First-principles data

Ca4Nb2O9 [P63/m, No. 176] by r²SCAN => mean atomic volume 13.9 A^3/atom
ZrNbB4 [Immm] by PBEsol => mean atomic volume 9.6 A^3/atom
AuMg4 [I4/mmm, No. 139] by PBEsol => mean atomic volume 20.4 A^3/atom
CSi3 [P2/m] by r²SCAN => mean atomic volume 15.0 A^3/atom